Simulation summary

DFT-r2SCAN gives ε-Fe5Al8 a density of 4.81 g/cm³, an energy above competing phases of 46 meV/atom, a cohesive energy of 4.21 eV/atom and a states at Fermi level of 0.39 per eV per atom.